strontium hexafluoroplumbate (R-3) by PET-MAD-S 1.6+D3(BJ) (machine-learned potential) (remark: without LO-TO splitting) => maximum zone-center phonon frequency (no LO-TO splitting) 526 cm⁻¹
tungsten tin carbide (WSn4C5) (P3m1) by BEEF-vdW => density of states N(E) averaged over approximately E_F ± 0.2 eV 0.278 states/eV per atom